{"formula": "titanium(IV) oxide (TiO2)", "case": "(001) surface slab, about 7 Å thick, with hafnium in place of the outermost titanium", "xc": "DFT-PBEsol", "electron affinity [eV]": 2.63}